{"compound": "Pd", "method": "rev-vdW-DF2", "spin moment of Pd [μB]": 0.14}